DFT results

We ran HSE06 + SOC on n-type carriers in Cd3BeS4 in I-42m and found that its thermoelectric power at 900 K and a carrier density of 1e+18 cm⁻³ is -441 μV/K, its thermoelectric power at 900 K and a carrier density of 1e+19 cm⁻³ is -249 μV/K and its thermoelectric power at 900 K and a carrier density of 1e+20 cm⁻³ is -93 μV/K.

When CaBiCuS3 in P21/m is calculated with r²SCAN + SOC (remark: The undoped crystal's own electrons and holes change the coefficient by 10 μV/K or more up to 10¹⁹ per cm³ at 600 K and up to 10²⁰ at 900 K, and the second set's often at heavier doping and lower temperature too. Those values, of which some even have their sign reversed, hang on the gap, and on giving electrons and holes the same relaxation time. r2SCAN usually makes a gap too narrow. HSE06 gives these bands a gap of 1.22 eV), the intrinsic σ/τ at 300 K is 7.7e-05 ×10¹⁸ per Ω m s, the intrinsic σ/τ at 600 K is 0.042 ×10¹⁸ per Ω m s and the intrinsic σ/τ at 900 K is 0.36 ×10¹⁸ per Ω m s.